First-principles data

gas-phase dissociation Mo(MeCp)(NO)⁺ → Mo(MeCp) + NO⁺
functional: ωB97M-V//ωB97X-D3(BJ)
remark: not checked against measurements; spin-contaminated
dissociation energy (T = 0 K): 6.31 eV

gas-phase dissociation B(NHMe)3⁺ → B(NHMe)2⁺ + NHMe
functional: ωB97M-V//ωB97X-D3(BJ)
remark: not checked against measurements
dissociation energy (T = 0 K): 2.31 eV

removal of one neutral oxygen atom from gaseous WOCl⁻ to leave WCl⁻
functional: ωB97M-V//ωB97X-D3(BJ)
remark: not checked against measurements; a ground state's spin is unsure
dissociation energy (T = 0 K): 7.74 eV

the gas-phase dissociation WO2H⁺ → WO2⁺ + H
functional: ωB97M-V//ωB97X-D3(BJ)
remark: not checked against measurements
dissociation energy (T = 0 K): 3.06 eV

gas-phase dissociation PhCF3⁺ → C7H4F3⁺ (SMILES FC(F)(F)c1[c]cccc1) + H, parent molecule: trifluoromethylbenzene
functional: ωB97M-V//ωB97X-D3(BJ)
remark: not checked against measurements
dissociation energy (T = 0 K): 4.01 eV

WOBr⁺ + O dissociation pathway of isolated WO₂Br⁺
functional: ωB97M-V//ωB97X-D3(BJ)
remark: not checked against measurements
dissociation energy (T = 0 K): 5.95 eV

the gas-phase dissociation BCl3(AsH3)⁺ (in loosely held pieces) → BCl3 + AsH3⁺
functional: ωB97M-V//ωB97X-D3(BJ)
remark: not checked against measurements; DFT may falsely share the charge between the ion's pieces
dissociation energy (T = 0 K): 0.53 eV

the gas-phase dissociation In(CH2tBu)Cl2⁻ → InCl2 + CH2tBu⁻
functional: ωB97M-V//ωB97X-D3(BJ)
remark: not checked against measurements
dissociation energy (T = 0 K): 4.16 eV

gas-phase dissociation InF3(thf)⁺ (rearranged) → InF3 + THF⁺, thf: tetrahydrofuran
functional: ωB97M-V//ωB97X-D3(BJ)
remark: not checked against measurements
dissociation energy (T = 0 K): 0.91 eV

gas-phase dissociation TeH(NHMe)⁻ (in loosely held pieces) → TeH⁻ + NHMe
functional: ωB97M-V//ωB97X-D3(BJ)
remark: not checked against measurements
dissociation energy (T = 0 K): 0.39 eV

gas-phase dissociation NC4H8⁺ (rearranged) → C4H7N⁺ (SMILES C1=NCCC1) + H, parent molecule: the neutral radical of the pyrrolidino ligand
functional: ωB97M-V//ωB97X-D3(BJ)
remark: not checked against measurements
dissociation energy (T = 0 K): 5.21 eV

the gas-phase dissociation TaCl5(CO)⁺ → TaCl5 + CO⁺
functional: ωB97M-V//ωB97X-D3(BJ)
remark: not checked against measurements
dissociation energy (T = 0 K): 4.51 eV

gas-phase dissociation SnCl3(OPh)⁻ → SnCl2(OPh) + Cl⁻
functional: ωB97M-V//ωB97X-D3(BJ)
remark: not checked against measurements
dissociation energy (T = 0 K): 2.17 eV

the gas-phase dissociation W(NMe2)⁺ → W + NMe2⁺
functional: ωB97M-V//ωB97X-D3(BJ)
remark: not checked against measurements; includes a large, rough spin-orbit shift; a ground state's spin is unsure; the ion is taken intact, though it has a lower isomer
dissociation energy (T = 0 K): 5.86 eV

gas-phase dissociation AlMe(OMe)⁺ → AlMe⁺ + OCH3
functional: ωB97M-V//ωB97X-D3(BJ)
remark: not checked against measurements
dissociation energy (T = 0 K): 4.67 eV

gas-phase dissociation Mo(NtBu)(OH)⁻ → Mo(OH) + NtBu⁻
functional: ωB97M-V//ωB97X-D3(BJ)
remark: not checked against measurements
dissociation energy (T = 0 K): 5.43 eV

OF⁺ + H dissociation pathway of isolated HOF⁺
functional: ωB97M-V//ωB97X-D3(BJ)
remark: not checked against measurements
dissociation energy (T = 0 K): 4.30 eV

cleavage of free InFBr⁺ into InBr and F with the charge retained on the F fragment
functional: ωB97M-V//ωB97X-D3(BJ)
remark: not checked against measurements
dissociation energy (T = 0 K): 11.89 eV

gas-phase fragmentation [NiHCl]⁺ (rearranged structure) → H⁺ + NiCl
functional: ωB97M-V//ωB97X-D3(BJ)
remark: not checked against measurements; an electronic state is unsure
dissociation energy (T = 0 K): 7.66 eV

gas-phase dissociation TiCl3(NC4H8)⁺ → TiCl3 + NC4H8⁺ (rearranged), ligand: pyrrolidino
functional: ωB97M-V//ωB97X-D3(BJ)
remark: not checked against measurements; the ion is at best metastable
dissociation energy (T = 0 K): -0.36 eV

unimolecular decomposition of the isolated, weakly bound TiF₄(PH₃)⁻ complex to TiF₃(PH₃)⁻ and atomic F
functional: ωB97M-V//ωB97X-D3(BJ)
remark: not checked against measurements
dissociation energy (T = 0 K): 6.39 eV

the gas-phase dissociation FeF⁻ → Fe + F⁻
functional: ωB97M-V//ωB97X-D3(BJ)
remark: not checked against measurements
dissociation energy (T = 0 K): 2.70 eV

the gas-phase dissociation WFCl5⁺ → WCl5⁺ + F
functional: ωB97M-V//ωB97X-D3(BJ)
remark: not checked against measurements
dissociation energy (T = 0 K): 2.12 eV

gas-phase dissociation WF5(OtBu)⁻ → WF4(OtBu)⁻ + F
functional: ωB97M-V//ωB97X-D3(BJ)
remark: not checked against measurements
dissociation energy (T = 0 K): 5.63 eV